crystal & system & method & remark & result \\
\hline
gaseous TiCl4(CO) & name: carbonyltetrachlorotitanium & CCSD(T)//ωB97X-D3(BJ) & not checked against measurements & vertical ionisation energy (VIE) 11.44 eV; adiabatic ionization energy 10.47 eV \\
indium zinc oxide (amorphous, 1 In per 5 Zn) & O atom (of a hydroxyl; neighbours Zn at 1.99 Å (which has 4 O), Zn at 2.04 Å (4 O), Zn at 2.10 Å (5 O); H at 0.966 Å; 0.97 Å from the defect) at interstitial H (charge +1; as a hydroxyl; nearest metals Zn at 2.3 Å, Zn at 2.4 Å, Zn at 2.4 Å, Zn at 2.5 Å and Zn at 2.9 Å), 1 eV smearing, energy calibration from the experimental ZnO peak position & r2SCAN with half a core hole & such values missed their lab check; a learned potential made the glass; includes a lasting rearrangement of the glass & photon energy at which the O K-edge absorption cross section first reaches 0.25 Mb 533.78 eV; absorption-weighted mean photon energy ⟨E⟩ at the O K edge from 528 to 548 eV 540.35 eV; position of the 1st of 5 absorption peaks at the O K edge 536.3 eV; O K-edge absorption peak energy (2nd of 5 peaks) 538.2 eV; O K-edge photoabsorption peak location (no. 3 of 5) 540.0 eV; energy of the 4th of 5 peaks in the oxygen K-edge X-ray absorption spectrum 542.6 eV \\